Simulation summary

Compound  Theory  Remark  Segregation energy referenced to the identical defect in bulk WSi2 (negative values favor segregation) [eV]
diffusion of the interstitial C along the (211) twin boundary in C11b WSi2  DFT-r2SCAN  not checked against measurements; some host atoms leave their sites in the lowest form  -2.79